First-principles data

aluminium monoxycarbide (space group Pna21) | DFT-r2SCAN | mean onsite force constant of the aluminum atoms: 287 N/m | mean onsite force constant of the carbon atoms: 375 N/m | mean onsite force constant of the oxygen atoms: 195 N/m